- MgCdHgTe3 (Cm, No. 8), (010) facet, 4.6 Å slab: DFT-PBEsol ionization potential 5.43 eV
- Fr2Te3 (Cmc21, No. 36), (110) facet, 6.9 Å slab: DFT-PBEsol ionization potential 4.01 eV
- Sn2Ge3S2Se3 (Cm, No. 8), (010) facet, 5.9 Å slab: HSEsol ionization potential 4.89 eV
- BaAuZnIn (R3m), (11-20) surface, 4.5 Å film: DFT-r2SCAN ionization potential 3.37 eV